Computed values

H-H bond scission in adsorbed H2 to give 2 H* on Mo(321) precovered by 13.5 H nm⁻², 1.11 nm² cell by rev-vdW-DF2 (remark: this method missed its lab check on clean surfaces' barriers) -> activation barrier from the adsorbed reactant 0.09 eV, reverse activation barrier from the separately adsorbed products 0.73 eV, energy of the transition state relative to the gas-phase reactant -0.13 eV, energy of the transition state less that on the clean surface, both relative to the gas 0.28 eV
reaction Ru(EtCp)(dmpd)* → Ru(EtCp)* + dmpd* on Ru(10-11), dmpd: 2,4-dimethylpentadienyl by rev-vdW-DF2 (remark: this method missed its lab check; the path may rise further; only an estimate, as no saddle converged) -> activation barrier from the adsorbed reactant 0.49 eV, energy of the transition state relative to the gas-phase reactant -1.31 eV